amorphous InGaZnO4 (cooled at 3 K/ps), O atom (of a hydroxyl; neighbours Zn at 1.97 Å (which has 4 O), Zn at 1.99 Å (5 O); H at 0.972 Å; 0.97 Å from the defect) at interstitial H (charge +1; as a hydroxyl; nearest metals Zn at 2.4 Å, Zn at 2.5 Å, In at 2.7 Å, Ga at 2.7 Å and Zn at 2.8 Å) by DFT-r2SCAN (remark: such values missed their lab check; a learned potential made the glass; includes a lasting rearrangement of the glass; the sign means little, as η is near 1) → oxygen-17 quadrupolar coupling C_Q 6.35 MHz, η (EFG) 0.98
hcp Ru (P63/mmc), Cr on Ru's site by DFT-PBEsol (remark: this method missed its lab check) → ΔE_f at a hydrostatic volume change ΔV/V_0 = -1.5% -61 meV, ΔE_f at a hydrostatic volume change ΔV/V_0 = +1.5% 56 meV, formation energy shift under -2% in-plane biaxial strain on (001) -130 meV, formation energy shift under +2% in-plane biaxial strain on (001) 92 meV, ΔE_f at -1% strain under uniaxial stress along [100] -23 meV, ΔE_f at +1% strain under uniaxial stress along [100] 19 meV
amorphous In-Ga-Zn oxide (In:Ga:Zn = 4:2:3), O atom (bonded to 1 Ga and 3 Zn at 1.86 to 2.22 Å), defect-free, quenched sample 2 by HSE06 on r²SCAN geometries (remark: such values missed their lab check; a learned potential made the glass) → oxygen-17 quadrupolar coupling C_Q 3.47 MHz
wurtzite AlN (P63mc), Pd on Al's site, in its lowest form at each charge by DFT-HSE06 (remark: not checked against measurements) → (+1/0) level relative to the valence band maximum 1.15 eV, d(E_T − E_V)/dp, +1/0 level 11 meV/GPa, linear pressure coefficient of E_CBM − ε(+1/0) 32 meV/GPa
aqueous Si(OH)3-OC2H5, before any attack on the bond shown by the dash by ωB97M-V/SMD//B3LYP-D4 → Wiberg bond index (WBI) for the Si-O bond to the departing group 0.74, net atomic charge of the silicon centre from intrinsic atomic orbitals 1.95 e, partial charge on the leaving oxygen from intrinsic atomic orbital analysis -0.77 e, highest occupied orbital eigenvalue ε_H -10.734 eV, lowest unoccupied MO energy (orbital may be spatially diffuse) 0.693 eV
amorphous mixed oxide of indium, gallium and zinc in the atomic proportions 2:1:1, O atom (bonded to 2 In, 1 Ga and 1 Zn; 3.82 Å from the defect) at interstitial H (charge +1; as a hydroxyl; nearest metals Zn at 2.5 Å, In at 2.6 Å, In at 2.7 Å, In at 2.9 Å and In at 3.2 Å) by LAK on r²SCAN geometries (remark: such values missed their lab check; a learned potential made the glass) → oxygen-17 quadrupolar coupling C_Q 3.07 MHz
β-Si3N4 (P63/m), As on N's site, on the N site with 3 Si neighbours at a mean 1.74 Å, net spin 1 μB at charge +1 and 0 μB at charge 0, in a metastable form at charge +1 by HISS (remark: one charge is never the lowest (negative U); this method missed its lab check) → (+1/0) level relative to the valence band maximum 1.21 eV, (+1/0) level's depth below the conduction band minimum 5.42 eV
reaction cyclo[C(CC)CCHCHCH]* → cyclo[CCCHCHCH]* + C2* on Al/Ir-terminated IrAl(110) by rev-vdW-DF2 (remark: not checked against measurements) → reaction energy with each species adsorbed separately 0.31 eV
the reaction Sc(CH3NC(CH3)NCH2)* → Sc* + CH3NC(CH3)NCH2* on Al/Sc-terminated Al3Sc(111) precovered with 12.1 N per nm², 1.16 nm² cell by harmonic transition-state theory on optB88-vdW//rev-vdW-DF2 (remark: the same calculation in rev-vdW-DF2 missed its lab check on clean surfaces' barriers; the surface itself rearranges; the layer rearranges into a lower form than its reference; the layer has a lower arrangement that the search missed; counts from the reactant's rearranged layer; the top may be too high, as its layer is in a higher form than the reactant's; may include a further rebuilding of the surface; only an estimate, as no saddle converged) → log₁₀ of the forward rate constant k_f (s⁻¹) at 200 °C -5.6, log₁₀ of the forward rate constant k_f (s⁻¹) at 300 °C -2.3, log₁₀ of the forward rate constant k_f (s⁻¹) at 400 °C 0.0
wurtzite beryllia, point defect N(O), charge -1, no free-carrier scattering, 1e20 defects/cm³ by r²SCAN + T-matrix and Boltzmann transport (remark: this method missed its lab check on dopants that give free carriers; the defect's scattering is probably a little low; the change in the bonds probably reaches beyond the atoms calculated) → mode-averaged phonon-defect scattering rate at 3 THz with only the interatomic force constants (IFCs) perturbed 0.026 ns⁻¹, mode-averaged phonon-defect scattering rate at 4 THz with only the interatomic force constants (IFCs) perturbed 0.11 ns⁻¹, mode-averaged phonon-defect scattering rate at 6 THz with only the interatomic force constants (IFCs) perturbed 0.80 ns⁻¹, mode-averaged phonon-defect scattering rate at 8 THz with only the interatomic force constants (IFCs) perturbed 3.0 ns⁻¹, mode-averaged phonon-defect scattering rate at 12 THz with only the interatomic force constants (IFCs) perturbed 25 ns⁻¹, mode-averaged phonon-defect scattering rate at 16 THz with only the interatomic force constants (IFCs) perturbed 29 ns⁻¹
amorphous SiO2 with 4.1 OH per nm², carrying the product of O-H* + Ru(dmpd)2 → O-Ru(dmpd)* + Hdmpd, reaction Ru(dmpd)* + H2 → RuH* + Hdmpd, 1.45 nm² cell by HSE06-D3(BJ)//r²SCAN+rVV10 (remark: not checked against measurements; one patch of a glass that a learned potential made; the precursor's own reaction is doubtful; the slab has a lower form) → reaction energy to the adsorbed products, relative to the separated reactants -0.37 eV, ΔE_r for non-interacting reactants going to non-interacting products 2.21 eV, ΔE_des (gaseous product) 2.59 eV
clean monoclinic HfO₂(-111) surface, reaction Hf* + Hacac(g) → Hf(acac)* + H* (on O) at a top Hf atom (originally bonded to 6 O), 1.31 nm² cell by r²SCAN+rVV10 (remark: not checked against measurements) → energy change on ligand uptake -2.87 eV
interstitial H in the subsurface of Si-terminated PtSi(011), axes b < a < c, 1.3 H atoms/nm², most stable site 2.37 to 4.73 Å deep by BEEF-vdW on rescaled rev-vdW-DF2 geometries (remark: the same calculation in rev-vdW-DF2 missed its lab check on pure metals; reference state: run without spin, though it may be magnetic) → ΔE relative to on-surface H 2.15 eV
F at the Σ3 (112)[1-10] symmetric tilt grain boundary in fcc Cu, one solute atom per 0.63 nm² by DFT-r2SCAN (remark: only its sign was checked against measurements) → free-surface minus interface segregation energy per solute atom (Rice-Wang, negative = embrittling), with the solute at its as-cleaved surface site -1.68 eV, Δ(2γ_int), solute left at its as-cleaved site -0.43 J m⁻²
V_O near the HfSiO₄/Si(001) interface, 0.4 Å into the amorphous HfSiO4 from interface 1, the upper (001) face of Si against HfSiO4, at a site bonded to 1 Hf + 1 Si, Fermi level at the VBM of Si, against O2 molecules by DFT-r2SCAN (remark: one site in one model; a lower structure may be missing; not checked against measurements) → formation energy (q = +2) 5.61 eV
N vacancy near the interface of a Si₃N₄ layer on the polar faces of GaN, 6.0 Å into the GaN from interface 2, the N face, (000-1), of GaN against Si3N4, total charge +2, reaction: H in the N vacancy → the vacancy + H on a nearby anion by DFT-HSE06 (remark: one path at one site in one model; not checked against measurements) → forward energy barrier 2.29 eV